Simulation summary

r2SCAN meta-GGA run on substitutional P on the C sublattice with added H, close to the interface of SiO₂ on 4H-SiC(112̄0), 2.1 Å into the 4H-SiC from interface 1 (remark: one site in one model; a metastable level in HSE06; the same calculation in HSE06 missed its lab check) finished: defect level (-1/-2) above EV of 4H-SiC = 2.45 eV